Compound & Space group & System & Theory & Result \\
\hline
trirutile Bi$_2$MgO$_6$ & - & ε_[110] = +1.5%, uniaxial & SevenNet-l3i5 (machine-learned potential) & elastic strain energy 1.846 meV per atom; uniaxial tensile stress (negative in compression) 2.909 GPa \\
Hg$_4$Au$_3$AgS$_4$ & P$\bar{1}$ & (100)-plane biaxial strain: +3% & DFT-HSE06 & longest Hg–neighbour distance in the first coordination sphere 2.626 Å; ε$_{zz}$ (z normal to the (100) plane) -2.004 % \\
Mn2Rh3Ge & P-3m1 & at 6 GPa & DFT-HSE06 & net magnetization 1.6 μ_B/atom \\
Ga3B3As4P2 & P3m1 & - & DFT-HSE06 & calculated min. direct gap 0.905 eV; hole effective mass (harmonic mean over directions) 0.215 m₀ \\
Ta2GaC MAX phase & P63/mmc & - & SG4 & volume per atom 14 Å^3/atom \\
IrLa$_6$O$_{12}$ & R$\bar{3}$ & - & B1WC & net magnetization 0.1 μ_B/atom \\
BiSbTe3 & R3m & - & HSE06+D3 & calculated VBM–CBM gap 0.6 eV \\
antiperovskite Lu3AlC & Pm-3m & - & DFT-r2SCAN & heat of formation -0.6 eV atom⁻¹ \\